1. HfZrNi4 (F-43m): HSE06 calculated energy gap 0.00 eV
2. Co4AgRu5 (P4/mmm): r²SCAN calculated energy gap 0.00 eV
3. CH3F2NOS (P-1, #2), at 0.5 GPa: HSE06+D3(BJ) calculated energy gap 6.75 eV
4. TiRh2Al5 (Cm): HSE12s calculated energy gap 0.00 eV
5. Ga2Se3 (R-3, #148): HSE06 calculated energy gap 0.00 eV [measured: Ga2Se3 (β, Cc): band gap 2.04 eV (77 K, indirect, electroabsorption)]
6. MgPb3S2SeTe (I4mm, #107), uniaxial strain ∥ [110]: +1.6%: HSE06 calculated energy gap 1.11 eV
7. CsNa2As (Fm-3m): GW (G₀W₀@HSE06) calculated energy gap 1.80 eV
8. CdBi2O6 (C2, #5), fixed ZnBi2O6 cell: BEEF-vdW calculated energy gap 0.00 eV
9. CaPdPO6 (P312), -1.2% biaxial strain in the (0001) plane: PBEsol calculated energy gap 0.00 eV
10. Pb4MgS3Se2 (I4mm, #107), under +1.5% shear between [100] and [001]: PBEsol calculated energy gap 0.49 eV
11. Pb3Hg2S4Te (R3m, #160): SCAN calculated energy gap 0.00 eV
12. Mo2N (I41/amd): vdW-DF-cx calculated energy gap 0.00 eV [measured: Mo2N (phase not stated): band gap 0 eV (a metal, no gap)]
13. ZrSiS4 (I4_1/amd, #141): HSE06 calculated energy gap 2.51 eV
14. InMoW2Se3 (P2_1/m, #11): HSEsol calculated energy gap 0.00 eV
15. Sr4PBiS (I4mm), at 3 GPa: LDA calculated energy gap 0.54 eV
16. Cu2CdGeS2Te2 (C2, #5): HSE06 calculated energy gap 0.73 eV
17. CSe2 (P42/mnm), at 1 GPa: DD-RSH-CAM calculated energy gap 3.55 eV
18. C2H18CdN2O12S2 (P-1, #2), at 1 GPa: HSE06+D3(BJ) calculated energy gap 6.82 eV
19. FePtPd3Cu3 (Pmm2, #25): r²SCAN calculated energy gap 0.00 eV
20. Mg3MoN4 (Pmn21): HSE06 calculated energy gap 4.35 eV
21. Ba3Sn2GeF18 (R32, #155): GW (G₀W₀@r2SCAN) calculated energy gap 10.04 eV
22. Ti2TaNbCo12 (P4/mmm, #123), uniaxial strain ∥ [100]: +1.6%: HSE06 calculated energy gap 0.00 eV
23. C18H8N4Te2 (C2/m), -1% biaxial strain in the (001) plane: HISS calculated energy gap 0.00 eV
24. Ga2Se2Te (I4_1md, #109): PBEsol calculated energy gap 1.58 eV
25. Ni9AlSn2 (I4/mmm), I4/mmm order with 56% unlike pairs: PBEsol calculated energy gap 0.00 eV
26. NaAgZnSnS4 (I-4, #82), +3% biaxial strain parallel to (100), zero out-of-plane strain: DD-r2SCANH calculated energy gap 2.28 eV
27. wolframite-type ScTaO4: vdW-DF-C09 calculated energy gap 4.04 eV
28. CB4Cl6O (R3m, #160), under +4.5% shear between [11-20] and [0001]: r2SCAN+D3(BJ) calculated energy gap 4.47 eV
29. Ta4Pd (I4/m), at 5 GPa: r2SCAN+SOC calculated energy gap 0.00 eV
30. Ta4GaB (P4/mcc, #124): HSE06 calculated energy gap 0.00 eV
31. ScTlTe3 (Cmc2_1, #36): r2SCAN+rVV10 calculated energy gap 0.00 eV
32. CdMg7S6Se2 (P3m1, #156): HSE06 calculated energy gap 3.44 eV